First-principles data

r2SCAN run on GaN, iridium substituting for gallium, total magnetic moment 2 μB for q = 0 and 3 μB for q = -1 (remark: this method missed its lab check) finished: charge-state transition level (0/-) referenced to the VBM = 2.10 eV, charge-state transition level (0/-) under the CBM = 0.27 eV
DD-r2SCAN run on 4H-SiC, boron substituting for silicon, at a hexagonal (h) Si lattice site, total spin moment 1 μB in the 0 charge state and 0 μB in the -1 charge state finished: charge-state transition level (0/-) referenced to the VBM = 0.52 eV, charge-state transition level (0/-) under the CBM = 2.98 eV [expt.: SiC (4H, P63mc): defect level above the valence band 0.35 eV (for B, acceptor, Si site), defect level above the valence band 280 meV, or 0.28 eV (for B, acceptor, Si site)]
HSE06 run on B-Nb2O5 (space group C2/c), interstitial Ru (remark: a lower state may be missing; less sure for a partly filled d or f shell; a charge may not be stable; an unsure finite-size correction; the carriers may be the host's own; the host's gap is unsure; this method missed its lab check) finished: charge-state transition level (6+/5+) referenced to the VBM = 0.21 eV, charge-state transition level (6+/5+) under the CBM = 3.96 eV
r2SCAN+rVV10 on r2SCAN geometries run on excess Ge atom in non-crystalline Si3N4, ground-state site in each structural model, averaged over models (remark: not checked against measurements; a learned potential made the glass; the guest binds to a flaw of the glass in some cells; a charge between them is left out, as it didn't stay on the guest; inside a band) finished: charge-state transition level (4+/2+) referenced to the VBM = -0.34 eV
DD-r2SCAN run on bixbyite In2O3 (space group Ia-3), Ir on In's site, in its lowest form at each charge (remark: not checked against measurements) finished: charge-state transition level (2+/+) referenced to the VBM = 1.52 eV, pressure derivative of the (+2/+1) level position above the valence-band maximum = -13 meV/GPa, pressure coefficient of E_C − ε(+2/+1) = 48 meV/GPa
r2SCAN+rVV10 + SOC run on B on Se's site in free-standing monolayer InSe (remark: such values missed their lab check) finished: charge-state transition level (0/-) referenced to the VBM = 1.13 eV, charge-state transition level (0/-) under the CBM = 0.92 eV, Fermi-level position of the 0/-1 charge-state transition, with the vacuum level as zero = -5.11 eV
rev-vdW-DF2 run on Sb substitutional at the S site of freestanding single-layer 1T-SnS2 (remark: such values missed their lab check) finished: charge-state transition level (0/-) referenced to the VBM = 1.03 eV, charge-state transition level (0/-) under the CBM = 0.45 eV, Fermi-level position of the 0/-1 charge-state transition, with the vacuum level as zero = -5.91 eV
DD-r2SCAN run on Si, substitutional boron atom adjacent to a substitutional aluminum atom, most stable geometry for each charge state (remark: the pair may not be bound) finished: charge-state transition level (-/2-) referenced to the VBM = 0.47 eV, pressure derivative of the (-1/-2) level position above the valence-band maximum = -6 meV/GPa, pressure coefficient of E_C − ε(-1/-2) = -11 meV/GPa
r2SCAN run on N_O defect in amorphous InGaZnO4 with a low mass density of 5.24 g cm⁻³, O site, originally CN = 3 with r(O–Ga) = 1.82, 1.89 Å and r(O–Zn) = 2.03 Å (remark: a learned potential made the glass; not checked against measurements, and a related check on crystals missed; one site in one model) finished: charge-state transition level (+/-) referenced to the VBM = 0.31 eV
r2SCAN+rVV10 run on C_S substitutional impurity in free-standing monolayer SnS with a puckered honeycomb lattice (remark: an unsure charge correction; such values missed their lab check) finished: charge-state transition level (2+/+) referenced to the VBM = -0.10 eV, charge-state transition level (2+/+) under the CBM = 1.97 eV, Fermi-level position of the +2/+1 charge-state transition, with the vacuum level as zero = -5.06 eV, charge-state transition level (-/2-) referenced to the VBM = 1.32 eV, charge-state transition level (-/2-) under the CBM = 0.55 eV, Fermi-level position of the -1/-2 charge-state transition, with the vacuum level as zero = -3.63 eV
r2SCAN run on ordered Hf0.5Zr0.5O2 (space group Pc), tungsten substituting for hafnium, total magnetic moment 0 μB for q = +2 and 1 μB for q = +1 (remark: this method missed its lab check) finished: charge-state transition level (2+/+) referenced to the VBM = 2.45 eV, charge-state transition level (2+/+) under the CBM = 2.02 eV
r2SCAN+rVV10 with HSE06 band edges run on 2H-WSe2 (space group P63/mmc), nickel interstitial (remark: a lower state may be missing; less sure for a partly filled d or f shell) finished: charge-state transition level (+/0) referenced to the VBM = 0.17 eV, charge-state transition level (+/0) under the CBM = 1.33 eV
r2SCAN+rVV10 + SOC run on Ti_ad on free-standing ML GaSe (remark: the same atoms are lower as another defect; such values missed their lab check) finished: charge-state transition level (+/0) referenced to the VBM = 0.67 eV, charge-state transition level (+/0) under the CBM = 1.90 eV, Fermi-level position of the +1/0 charge-state transition, with the vacuum level as zero = -5.39 eV, charge-state transition level (0/-) referenced to the VBM = 2.03 eV, charge-state transition level (0/-) under the CBM = 0.54 eV, Fermi-level position of the 0/-1 charge-state transition, with the vacuum level as zero = -4.03 eV
DD-RSH-CAM run on WO3 (space group P21/c), magnesium interstitial (remark: a lower state may be missing; a less sure level; this method missed its lab check) finished: charge-state transition level (2+/+) referenced to the VBM = 3.45 eV, charge-state transition level (2+/+) under the CBM = 0.42 eV
r2SCAN run on N occupying the oxygen site in amorphous 2:3:1 In-Ga-Zn oxide, O site, originally CN = 3 with r(O–Ga) = 1.84, 1.87 Å and r(O–In) = 2.07 Å (remark: a learned potential made the glass; not checked against measurements, and a related check on crystals missed; one site in one model) finished: charge-state transition level (+/-) referenced to the VBM = 0.52 eV
HSE06 run on anatase (TiO2), vanadium substituting for titanium, most stable geometry for each charge state (remark: not checked against measurements) finished: charge-state transition level (0/-) referenced to the VBM = 3.00 eV, pressure derivative of the (0/-1) level position above the valence-band maximum = 15 meV/GPa, pressure coefficient of E_C − ε(0/-1) = -16 meV/GPa
HSE06 run on β-Si3N4, silver interstitial, total magnetic moment 0 μB for q = -1 and 1 μB for q = -2 (remark: one charge is never the lowest (negative U)) finished: charge-state transition level (-/2-) referenced to the VBM = 5.35 eV, charge-state transition level (-/2-) under the CBM = 0.41 eV
HSE06 run on wurtzite AlN (space group P63mc), Pd on Al's site (remark: less sure for a partly filled d or f shell; the host's gap may be too narrow) finished: charge-state transition level (+/0) referenced to the VBM = 1.13 eV, charge-state transition level (+/0) under the CBM = 4.46 eV, charge-state transition level (0/-) referenced to the VBM = 2.48 eV, charge-state transition level (0/-) under the CBM = 3.12 eV, charge-state transition level (-/2-) referenced to the VBM = 3.53 eV, charge-state transition level (-/2-) under the CBM = 2.07 eV
DD-r2SCAN run on monoclinic Ga2O3, carbon interstitial, total magnetic moment 1 μB for q = +3 and 0 μB for q = +2, metastable configuration at q = +2 (remark: one charge is never the lowest (negative U)) finished: charge-state transition level (3+/2+) referenced to the VBM = 3.03 eV, charge-state transition level (3+/2+) under the CBM = 2.52 eV
DD-r2SCAN run on monoclinic ZrO2 (space group P21/c), osmium substituting for zirconium, most stable geometry for each charge state (remark: not checked against measurements) finished: charge-state transition level (+/0) referenced to the VBM = 3.14 eV, pressure derivative of the (+1/0) level position above the valence-band maximum = 8 meV/GPa, pressure coefficient of E_C − ε(+1/0) = -6 meV/GPa
r2SCAN with HSE06 band edges run on GeSi3 (space group P-4m2), Ag on Si's site, an ordered alloy, on the 2g site with 2 Si + 2 Ge neighbours at a mean 2.38 Å (remark: less sure for a partly filled d or f shell; this method missed its lab check) finished: charge-state transition level (0/-) referenced to the VBM = 0.65 eV, charge-state transition level (0/-) under the CBM = 0.28 eV
DD-RSH-CAM run on monoclinic HfO2, nitrogen substituting for oxygen, Wyckoff position 4e, coordinated by 3 Hf and 1 O at an average distance of 2.19 Å (remark: a charge may not be stable; this method missed its lab check) finished: charge-state transition level (+/0) referenced to the VBM = 2.40 eV, charge-state transition level (+/0) under the CBM = 4.38 eV
DD-RSH-CAM run on wurtzite BeO (space group P63mc), ruthenium substituting for beryllium (remark: less sure for a partly filled d or f shell; a charge may not be stable; the host's gap may be too wide) finished: charge-state transition level (-/2-) referenced to the VBM = 9.56 eV, charge-state transition level (-/2-) under the CBM = 2.11 eV, charge-state transition level (2-/3-) referenced to the VBM = 9.76 eV, charge-state transition level (2-/3-) under the CBM = 1.91 eV
dielectric-dependent range-separated hybrid r2SCAN run on Ir_Pd in free-standing monolayer penta-PdSe2 (remark: such values missed their lab check) finished: charge-state transition level (+/0) referenced to the VBM = 0.12 eV, charge-state transition level (+/0) under the CBM = 2.68 eV, Fermi-level position of the +1/0 charge-state transition, with the vacuum level as zero = -6.17 eV, charge-state transition level (0/-) referenced to the VBM = 1.69 eV, charge-state transition level (0/-) under the CBM = 1.11 eV, Fermi-level position of the 0/-1 charge-state transition, with the vacuum level as zero = -4.61 eV